Computed values

## monoclinic potassium thallium silver chloride (KTlAgCl6) [#5]
HSE results
calculated bandgap energy: 1.6 eV

## triclinic gold iodide (AuI3) [#2]
HSE results
calculated bandgap energy: 0.7 eV

## monoclinic cesium cadmium zinc chloride (CsCdZnCl5) [#15]
HSE results
calculated bandgap energy: 4.7 eV

## rhombohedral ordered K0.5Li0.5BeCl3 [#148]
r²SCAN+rVV10 results
calculated bandgap energy: 6.5 eV

## trigonal rubidium yttrium scandium bromide (RbYScBr6) [#163]
HSE results
calculated bandgap energy: 1.4 eV

## cubic LuRa2SbO6 [#225]
HSE results
calculated bandgap energy: 5.0 eV

## monoclinic rubidium lead manganese bromide (RbPbMnBr5) [#15]
r²SCAN+U+rVV10 results
calculated bandgap energy: 3.5 eV

## monoclinic TcPO5 [#15]
HSE results
calculated bandgap energy: 1.2 eV

## Na4Ag3Cl8 [C2/m]
HSE results
calculated bandgap energy: 0.0 eV

## LiCaVO4 [Cmcm]
HSE results
calculated bandgap energy: 5.2 eV

## orthorhombic intermetallic FrLi2Bi [#59]
HSE results
calculated bandgap energy: 0.6 eV

## triclinic SrSi7P10 [#1]
GW (G0W0@r²SCAN) results
calculated bandgap energy: 1.5 eV